We ran WC on Mg₂TaN₃ (Cmce, no. 64) (remark: doubtful: it includes the strain energy of another functional's geometry) and found that its energy of formation is -1.10 eV per atom.
We ran GGA-PBEsol on MnFe₄Pt₃ (Pm, no. 6) and found that its energy of formation is -0.11 eV per atom.
When Ruddlesden–Popper Ba₃Zr₂O₇ is calculated with HSE (remark: doubtful: it includes the strain energy of another functional's geometry), the energy of formation is -3.35 eV per atom.
We ran GGA-PBEsol on Lu₂SbBi (R3̄m, no. 166) and found that its energy of formation is -0.89 eV per atom.
We ran r²SCAN on Ti₅TaSiC₃ (P3m1, no. 156) and found that its energy of formation is -0.60 eV per atom.
When LaScH₂I₄ (C2/m, no. 12) is calculated with HSE06+D3(BJ) (remark: doubtful: it includes the strain energy of another functional's geometry), the energy of formation is -1.55 eV per atom.
We ran MACE-MPA-0 (machine-learned potential) on Zr₄NbCN₄ (R3m, no. 160) and found that its energy of formation is -1.45 eV per atom.
When Sn₅Ge₆C (Pm, no. 6) is calculated with r²SCAN, the energy of formation is 0.33 eV per atom.
We ran r²SCAN+rVV10 on HfSnPtS₆ (P3̄1m, no. 162) and found that its energy of formation is -0.97 eV per atom.
When Mg₂Cu (Fm3̄m, no. 225) is calculated with HSE (remark: doubtful: it includes the strain energy of another functional's geometry), the energy of formation is 0.08 eV per atom. Measurements on Mg2Cu (orthorhombic, Fddd) find a formation enthalpy of -29.5 kJ/mol (298 K).
When YTaN₂ (P3m1, no. 156) (P3m1 site ordering, fraction of unlike pairs = 25%) is calculated with MACE-MPA-0 (machine-learned potential), the energy of formation is -1.35 eV per atom.
When ZrCo5 (F-43m) is calculated with HSE, the energy of formation is -0.20 eV per atom.
We ran r²SCAN on Hf4TiNbN6 (P3m1) and found that its energy of formation is -1.85 eV per atom.
When Y₂Cd₃Si₂ (C2/m, no. 12) is calculated with LDA (remark: doubtful: it includes the strain energy of another functional's geometry), the energy of formation is -0.49 eV per atom.
We ran r²SCAN on CrFe₃ (Pm3̄n, no. 223) (remark: doubtful) and found that its energy of formation is 0.10 eV per atom.
When RbCN₅O₂ (Cc, no. 9) is calculated with SevenNet-0 (machine-learned potential), the energy of formation is -0.21 eV per atom.